{"formula": "B2 RuSi", "case": "+1% isotropic strain within the (001) plane", "xc": "optB88-vdW", "density of states within about 0.2 eV of the Fermi level [states/eV per atom]": 0.150, "energy relative to the unstrained cell [meV/atom]": 4.188, "mean in-plane stress, positive in tension [GPa]": 5.127}
{"formula": "NbMnN", "sg": "I-4m2", "case": "in the unit cell of VMnN", "xc": "PBEsol", "density of states within about 0.2 eV of the Fermi level [states/eV per atom]": 0.487, "spin polarisation near the Fermi level [%]": -2.01, "largest spin moment on one atom [μB]": 1.791}
{"formula": "Ge3Si", "sg": "C2/m", "case": "-0.8% biaxial strain in the (100) plane", "xc": "GFN1-xTB (tight binding)", "remark": "without LO-TO splitting", "highest zone-center phonon frequency [cm⁻¹]": 395}
{"formula": "Mg2AsI", "sg": "R3m", "case": "+3% uniaxial deformation along [11-20], cell otherwise fixed", "xc": "PBEsol", "energy relative to the unstrained cell [meV/atom]": 4.697, "uniaxial stress, positive in tension [GPa]": 1.595}